Calculated properties

We ran SevenNet-0 (machine-learned potential) on WMn₂Ge [P4/mmm] (+1.5% biaxial strain in the (001) plane) (remark: doubtful: it relaxed to a cell whose proportions differ from the given one's by over 8%) and found that its cell volume per atom is 13.5 Å3/atom.

When SrCaCu₂As₂ [P-3m1] (+1.5% uniaxial strain along [0001]) is calculated with PET-OMAD-S (machine-learned potential), the strain energy per atom is 1.014 meV atom⁻¹ and the longitudinal stress in uniaxial tension (+) or compression (−) is 1.056 GPa.